First-principles data

ωB97M(2) with measured sublimation enthalpies and rev-vdW-DF2's formation energy of the solid predicts that the reaction Ti(CH3)Cl3(g) + Si2H6(g) → TiSi2(s) + H2(g) + CH4(g) + 3 HCl(g) (remark: the same calculation in ωB97M-V missed its lab check) has a reaction enthalpy at 298 K of 0.13 eV.
r²SCAN with HSE06 band edges predicts that Zr on La's site in cubic La2O3 [Ia-3] (on the 8a site with 6 O neighbours at a mean 2.45 Å, with the pure elements as reservoirs) (remark: a lower state may be missing; not checked against measurements) has a formation energy with Fermi level in mid gap of -0.68 eV and a most stable charge with Fermi level in mid gap of 1 e.
RPBE on rescaled r²SCAN geometries gives an unsupported nanowire of diameter 0.58 nm with its axis along [101̄0], made of niobium disilicide [P6₂22, no. 180] (Nb₅Si₁₀ per period, 15 atoms in total) (remark: not checked against measurements; partly reconstructed from the ideal cut) an excess energy over the bulk crystal (0 K) of 1.148 eV/atom and an excess energy per nominal surface area (0 K) of 1.79 J/m².
PBE0-D3(BJ) on r²SCAN+rVV10 geometries predicts that one Cl2 molecule in organosilicate glass (SiCOH) with one methyl group to each Si (modelled as Si22C22O33H66) (at one cell's bottleneck, centred 1.09 Å from the nearest atom of the undisturbed glass, closest contact Cl to H 2.66 Å) (remark: not checked against measurements; the glass is a bond-switching model; for the intact gas, which may also react with the glass; a lower path may be missing) has a barrier to permeation (highest point of the easiest path through the glass, relative to the free gas) of 1.06 eV and a barrier to diffusion (highest point of the easiest path through the glass, relative to the lowest site) of 1.35 eV.
HSE06 hybrid DFT predicts that the complex formed by Ti on the Hf site and F on the O site in hafnia [Pca2₁, no. 29] (charge 0, spin 1/2, on the O site with 3 Hf at a mean 2.10 Å, about C1 symmetry, nucleus: F with 1 Ti at 2.15 Å and 2 Hf at 2.26 to 2.27 Å, part of the defect, 2.15 Å from the atom with the most spin) (remark: the electron may be partly the host's own; in a test radical the isotropic part was over 25% off the all-electron value) has a principal ¹⁹F hyperfine value (smallest in size) of -11.3 MHz, a principal ¹⁹F hyperfine value (middle in size) of -16.2 MHz, a principal ¹⁹F hyperfine value (largest in size) of 18.5 MHz and a core-polarization part of the isotropic ¹⁹F hyperfine coupling of -2.44 MHz.
LAK on r²SCAN geometries predicts that bulk AlSb (F-43m) in which 1.56% of the antimony sites are occupied by sulfur (impurity density 2.7×10²⁰ cm⁻³) (neutral dopants in a periodic supercell, lattice constants fixed at the undoped r2SCAN+rVV10 values, without SOC) (remark: not checked against measurements; its carriers are neither clearly free nor bound) has an energy of the conduction valley at L relative to the band edge (undoped host) of 0.216 eV and an energy of the conduction valley at Γ relative to the band edge (undoped host) of 0.706 eV.
ωB97M-V//ωB97X-D3(BJ) gives the reactant complex of the gas-phase ligand exchange Ti(CH3)2CpCl + Al(CH3)3 → Ti(CH3)3Cp + Al(CH3)2Cl (singlet spin state) (remark: not checked against measurements) an enthalpy at 298 K relative to the separated reactants of -42.9 kJ/mol.
rev-vdW-DF2 gives CH3Cl adsorbed on Al/Cu-terminated θ-CuAl2(101) (remark: this method missed its lab check on binding energies) a harmonic free energy of adsorption at 10 Pa (200 °C) of 0.73 eV, a harmonic free energy of adsorption at 10 Pa (300 °C) of 0.93 eV and a harmonic free energy of adsorption at 10 Pa (400 °C) of 1.12 eV.